{"formula": "GaPd₂Sr", "sg": "P6₃/mmc, No. 194", "case": "neutral vacancy on the strontium sublattice, 32-atom supercell, elemental reference states", "xc": "hybrid DFT (HSE06)", "remark": "doubtful: it includes the strain energy of another functional's geometry", "energy of formation [eV]": 3.10}
{"formula": "SnPd₂Hf", "case": "(110) slab, ~9 Å thick, outermost Hf replaced by Ti", "xc": "hybrid DFT (HSE06)", "theoretical band gap [eV]": 0.00}
{"formula": "SrCaPb2Te4", "sg": "P2/m", "xc": "DFT (PBEsol)", "volume [A^3/atom]": 33.8}
{"formula": "CaO₂ (calcium peroxide)", "case": "(001) slab, ~14 Å thick, outermost Ca replaced by Mg", "xc": "hybrid DFT (HSE06)", "EA [eV]": 2.48}
{"formula": "Sc3RhNi2Sn3", "case": "(10-10) film, about 13 Å thick (on the ordered crystal's own axes), with Hf for the outermost Sc", "xc": "DFT (PBEsol)", "theoretical band gap [eV]": 0.00}
{"formula": "GaZn₂Au₂Sc (101̄0)", "sg": "P3̄m1, No. 164", "case": "slab thickness = 11.6 Å", "xc": "DFT (PBEsol)", "electronic DOS in a window of about ±0.2 eV centered on the Fermi energy [states/eV per atom]": 0.379}
{"formula": "InGaZnO₄ (IGZO)", "sg": "R3m, No. 160", "case": "chromium dopant on an indium site, substituted fraction x = 1/4", "xc": "optPBE-vdW", "substitution energy [eV]": -0.66}
{"formula": "CuCs₅As₂", "sg": "R3̄m, No. 166", "xc": "DFT (r2SCAN)", "direction-averaged hole mass mh (harmonic mean) [mₑ]": 0.883}
{"formula": "Bi₂La₈AsP₃Te₂", "sg": "C2/m, No. 12", "xc": "DFT (r2SCAN)", "volume [A^3/atom]": 31.7}
{"formula": "IrMo", "case": "(110) slab, approximately 10 Å thick, {100} in cubic notation", "xc": "DFT (r2SCAN)", "electronic DOS in a window of about ±0.2 eV centered on the Fermi energy [states/eV per atom]": 0.882}
{"formula": "MnSbSe₂Br (001)", "sg": "Pnma, No. 62", "case": "slab thickness = 12.7 Å", "xc": "DFT (LDA)", "remark": "not the ground state", "maximum spin magnetic moment on a single atom [Bohr magnetons]": 4.532}
{"formula": "alpha-tin monosulfide", "case": "beryllium dopant on a tin site, substituted fraction x = 1/16", "xc": "B1WC", "theoretical largest gap near EF [eV]": 1.628, "theoretical E_LUMO − E_HOMO [eV]": 1.628, "lab value": "undoped SnS (orthorhombic, Pnma): band gap 1.11 eV (single crystal, 77 K, indirect, optical absorption)"}
{"formula": "K2Cu3Ge5O14", "sg": "P-1", "xc": "r2SCAN+rVV10", "heat of formation [eV/atom]": -1.64}
{"formula": "SbP (antimony phosphide)", "sg": "P1̄, No. 2", "xc": "r2SCAN+D3(BJ)", "electronic DOS in a window of about ±0.2 eV centered on the Fermi energy [states/eV per atom]": 0.170, "average vF [10⁵ m/s]": 10.01}
{"formula": "Sn₇Ge₂Si₅", "sg": "Imm2, No. 44", "case": "aluminum dopant on a tin site (site 6 of 7), substituted fraction x = 1/14", "xc": "DFT (PBEsol)", "remark": "doubtful: it relaxed to a cell whose proportions differ from the given one's by over 8%", "electronic DOS in a window of about ±0.4 eV centered on the Fermi energy [states/eV per atom]": 0.154}
{"formula": "Ba₂N₆BrCl", "sg": "Pm, No. 6", "xc": "DFT (r2SCAN)", "remark": "doubtful", "direction-averaged hole mass mh (harmonic mean) [mₑ]": 5.869}